Calculated properties

compound, case, method, remark, shortest Zr–O bond [Å], longest Zr-O bond distance [Å], Zr–O(ads) bond length [Å]
surface-hydroxylated m-ZrO2(-111) (4.5 OH_br/nm²), "surface Zr atom (bonded to 6 O, and to O of the adsorbate; 1.6 Å below the adsorbate-free surface's top heavy atom) beside the adsorbed product of the step O-Hf(C5H5)(NMe2)2* + H2O → O-Hf(C5H5)(NMe2)(OH)* + HNMe2 (earlier: HfCp(NMe2)3 binds at O-H and loses NMe2 as HNMe2), at a coverage of 0.75/nm²", r2SCAN+rVV10, the product may have lower forms, 2.04, 2.28, 2.28